Task: estimate the r2SCAN+rVV10 result for Ca₃Au₃In in No. 62.
Answer: shear modulus of elasticity 22 GPa and elastic modulus 60 GPa

Task: estimate the DFT (r2SCAN) result for DyMnOs in Cmcm.
Answer: shear modulus of elasticity 47 GPa and elastic modulus 127 GPa

Q: What does DFT (PBEsol) give for YSc₂Mg₂ in No. 63?
A: The shear modulus of elasticity is 18 GPa and the elastic modulus is 49 GPa.

Q: What does r2SCAN+rVV10 give for CaY in No. 166?
A: The shear modulus of elasticity is 16 GPa and the elastic modulus is 41 GPa.

Q: What does r2SCAN+U give for Ba₁₅CaCu₈O₂₄ in No. 5?
A: The shear modulus of elasticity is 41 GPa and the elastic modulus is 107 GPa.

Task: estimate the r2SCAN+rVV10 result for Li₂ZrBr₆ in No. 162.
Answer: shear modulus of elasticity 10 GPa and elastic modulus 26 GPa

Task: estimate the DFT (r2SCAN) result for LaCo₃Si₂ in No. 74.
Answer: shear modulus of elasticity 100 GPa and elastic modulus 249 GPa

Q: What does DFT (LDA) give for Mg₂IrSi in No. 194?
A: The shear modulus of elasticity is 77 GPa and the elastic modulus is 191 GPa.